Task: estimate the HSE06 result for Na₂NiSi₁₇ (space group Imma, orthorhombic).
Answer: E_f -0.01 eV atom⁻¹

Q: What does r2SCAN give for Sc₁₀TaNb₉O₄₀ (space group C2, monoclinic)?
A: The E_f is -3.34 eV atom⁻¹.

Q: What does r2SCAN give for WOs2Ir (space group Cmcm)?
A: The E_f is -0.22 eV atom⁻¹.

Q: What does r2SCAN give for Th₄C₃N (space group R-3m, rhombohedral)?
A: The E_f is -0.77 eV atom⁻¹.

Q: What does r2SCAN give for Ti₄C₃ (space group C2/m, monoclinic)?
A: The E_f is -0.94 eV atom⁻¹.

Task: estimate the r2SCAN result for AgPbO2 (space group R-3m).
Answer: E_f -0.66 eV atom⁻¹

Q: What does r²SCAN+rVV10 give for SiC₃ (space group Pnnm, orthorhombic)?
A: The E_f is 0.12 eV atom⁻¹.

Task: estimate the r2SCAN result for Pb₂BiCu₃O₇ (space group Pmmm, orthorhombic).
Answer: E_f -0.87 eV atom⁻¹

Task: estimate the r2SCAN result for PaUTi (space group P-6m2).
Answer: E_f -0.02 eV atom⁻¹

Q: What does r2SCAN give for β-germanium monotelluride?
A: The E_f is 0.00 eV atom⁻¹.
Experiment gives GeTe (R3m) a formation enthalpy of -7.8 kcal/mol (298 K).

Q: What does HSE06+D3 give for NaIn₂GaSe₃ (space group Pnnm, orthorhombic)?
A: The E_f is -0.74 eV atom⁻¹.

Q: What does rev-vdW-DF2 give for silicon dicarbodiimide (space group Pn-3m, cubic)?
A: The E_f is -0.15 eV atom⁻¹.

Q: What does r2SCAN give for YbSe2 (space group Pa-3)?
A: The E_f is -1.45 eV atom⁻¹.

Q: What does r2SCAN give for W₂MnB₂ (space group P4/mbm, tetragonal)?
A: The E_f is -0.43 eV atom⁻¹.

Q: What does r2SCAN give for Fe₃Co₂NiSi₂ (space group Amm2, orthorhombic)?
A: The E_f is -0.19 eV atom⁻¹.

Q: What does r2SCAN give for MgVRu₂ (space group Fm-3m, cubic)?
A: The E_f is -0.21 eV atom⁻¹.

Task: estimate the PBEsol result for ScHf₃C₄ (space group Pm-3m, cubic).
Answer: E_f -0.83 eV atom⁻¹

Q: What does r²SCAN+rVV10 give for Ge₃TeSe₂ (space group P3m1, trigonal)?
A: The E_f is -0.13 eV atom⁻¹.

Task: estimate the r2SCAN result for AlGe (space group Pmma).
Answer: E_f 0.08 eV atom⁻¹

Q: What does r²SCAN+rVV10 give for trifluorophosphine (space group Pnma, orthorhombic)?
A: The E_f is -2.51 eV atom⁻¹.

Q: What does r²SCAN+U give for MgNiPdO4 (space group P2/m)?
A: The E_f is -1.49 eV atom⁻¹.

Q: What does PBEsol give for Re6OsPt (space group P-6m2)?
A: The E_f is -0.14 eV atom⁻¹.

Q: What does r²SCAN+rVV10 give for Rb₅Li₈Mg₆H₈F₁₇ (space group Amm2, orthorhombic)?
A: The E_f is -2.46 eV atom⁻¹.

Q: What does HSE06 give for ordered Ga₀.₅Al₁.₅O₃ (space group Cm, monoclinic)?
A: The E_f is -2.84 eV atom⁻¹.